{"compound": "diamond cubic Si", "space_group": "Fd-3m", "system": "As on Si's site next to Zn on Si's site, net spin 1 μB at charge 0 and 0 μB at charge -1", "method": "HISS", "remark": "such values missed their lab check", "E(q = 0, Req of q = -1) − E(q = 0, Req of q = 0) [eV]": 0.16, "Huang–Rhys factor on the q = 0 potential energy surface, starting from the q = -1 structure": 6.7, "effective phonon frequency ħΩ for charge state 0 in the 0/-1 configuration coordinate diagram [meV]": 24, "E(q = -1, Req of q = 0) − E(q = -1, Req of q = -1) [eV]": 0.20, "Huang–Rhys factor on the q = -1 potential energy surface, starting from the q = 0 structure": 6.9, "effective phonon frequency ħΩ for charge state -1 in the 0/-1 configuration coordinate diagram [meV]": 29}
{"compound": "4H-silicon carbide", "space_group": "No. 186", "system": "C_Si-F_C pair, hexagonal Si site plus cubic (k) C site, M(q = 0) = 1 μ_B, M(q = -1) = 0 μ_B", "method": "DD-r2SCAN", "remark": "such values missed their lab check", "E(q = 0, Req of q = -1) − E(q = 0, Req of q = 0) [eV]": 0.75, "Huang–Rhys factor on the q = 0 potential energy surface, starting from the q = -1 structure": 12, "effective phonon frequency ħΩ for charge state 0 in the 0/-1 configuration coordinate diagram [meV]": 60, "E(q = -1, Req of q = 0) − E(q = -1, Req of q = -1) [eV]": 0.42, "Huang–Rhys factor on the q = -1 potential energy surface, starting from the q = 0 structure": 7.5, "effective phonon frequency ħΩ for charge state -1 in the 0/-1 configuration coordinate diagram [meV]": 49}
{"compound": "monoclinic hafnium oxide", "system": "Sn_Hf-H_i pair, total magnetic moment 1 μB for q = 0 and 0 μB for q = -1, metastable configuration at q = 0", "method": "HISS", "remark": "one charge is never the lowest (negative U); it has rearranged away from the named sites; such values missed their lab check", "E(q = 0, Req of q = -1) − E(q = 0, Req of q = 0) [eV]": 1.82, "E(q = -1, Req of q = 0) − E(q = -1, Req of q = -1) [eV]": 2.03}
{"compound": "wurtzite AlN", "space_group": "P63mc", "system": "Al on N's site, net spin 2 μB at charge 0 and 1 μB at charge -1", "method": "DD-r2SCAN", "remark": "such values missed their lab check", "E(q = 0, Req of q = -1) − E(q = 0, Req of q = 0) [eV]": 0.71, "Huang–Rhys factor on the q = 0 potential energy surface, starting from the q = -1 structure": 13, "effective phonon frequency ħΩ for charge state 0 in the 0/-1 configuration coordinate diagram [meV]": 44, "E(q = -1, Req of q = 0) − E(q = -1, Req of q = -1) [eV]": 0.70, "Huang–Rhys factor on the q = -1 potential energy surface, starting from the q = 0 structure": 13, "effective phonon frequency ħΩ for charge state -1 in the 0/-1 configuration coordinate diagram [meV]": 44}